Computed values

According to PBEsol+D3(BJ), ZnMgLi2As2 (No. 115) (remark: doubtful: it includes the strain energy of another functional's geometry) has an energy of mixing from LiMgAs and LiZnAs in the F-43m structure of 18.31 meV/atom.

At the PBEsol+D3(BJ) level, Li4MgZn3As4 (P-43m) (remark: doubtful: it includes the strain energy of another functional's geometry) shows an energy of mixing from LiMgAs and LiZnAs in the F-43m structure of 14.74 meV/atom.